Simulation summary

Th2Cu2In (Cmmm), face: (0 1 0) by GGA-PBEsol => minimum surface energy among terminations of the (010) plane 1.26 J m⁻²